DFT results

ZrYTe<sub>4</sub> (space group No. 10); r2SCAN+rVV10 (remark: metallic, and in good metals electrons carry most of the heat); bulk over shear modulus: 2.19; longitudinal sound speed: 2.77 km/s; transverse sound speed: 1.48 km/s; mean sound speed: 1.65 km/s; Debye temperature: 154 K; minimum lattice thermal conductivity: 0.31 W/(m K)
InBi<sub>2</sub>Te<sub>4</sub> (space group No. 166); r2SCAN+rVV10; elastic constant (C11): 59.1 GPa; elastic constant (C12): 29.4 GPa; elastic constant (C13): 23.6 GPa; elastic constant (C33): 38.0 GPa; elastic constant (C44): 18.5 GPa; elastic constant (C14): 8.7 GPa
NiZnFrF<sub>6</sub> (space group No. 74); r2SCAN+U; Neel temperature: 49 K; mean field temperature: 156 K; Curie Weiss temperature: -136 K; magnon bandwidth: 85 meV; fastest magnon speed: 43 km/s; slowest magnon speed: 10 km/s
CrRbCs<sub>2</sub>OF<sub>5</sub> (space group No. 42); r2SCAN+U; net moment: 0.20 μB/atom